Calculated properties

- Ca3GaN3 (P21/c, no. 14): TASK calculated excess of the least direct gap over the band gap in TASK 0.00 eV
- (100)-oriented A15 Ta3Au surface: r2SCAN meta-GGA surface energy 2.57 J/m2